LaPdSb2 in P4/nmm by GGA-PBEsol -> V/N 24.8 A^3/atom
monoclinic NiAgRuCu₂Al₅ in Cm, monoclinic by PET-OMat-S (machine-learned potential) -> E_form -0.29 eV atom⁻¹
tetragonal YScCu in I4mm, tetragonal by N12 -> density of states N(E) averaged over approximately EF ± 0.4 eV 1.208 states/eV per atom
La2Ni2GeSi in P-6m2, (11-20) surface, 4.1 Å film by HSE -> workfunction 3.68 eV
rhombohedral AlIn₃Ge₄O₁₄ in R3̄m, rhombohedral by HSE -> mass per unit volume 6.610 g/cm3, avg. NN distance rNN 1.908 Å, cell parameter a 6.805 Å, lattice parameter c 16.65 Å, average distance from In to its 2 nearest neighbors 2.167 Å, average distance from Al to its 2 nearest neighbors 1.859 Å
BaRhPtIn2 in P4/nmm, (100) surface, 9.3 Å film by HISS+SOC -> workfunction 3.49 eV
cubic Ta₂CrRu in Fm3̄m, cubic by r²SCAN -> density of states N(E) averaged over approximately EF ± 0.4 eV 0.313 states/eV per atom
cubic MgGa₁₂ in Im3̄, cubic, neutral native gallium interstitial (Gaᵢ), cell size N_atoms = 26 by r²SCAN -> density of states N(E) averaged over approximately EF ± 0.4 eV 0.347 states/eV per atom